First-principles data

When the BPSe<sub>4</sub>(100) surface (I-4, No. 82) (8.4 Å slab) is calculated with DFT (PBEsol), the surface formation energy is 0.50 J m⁻².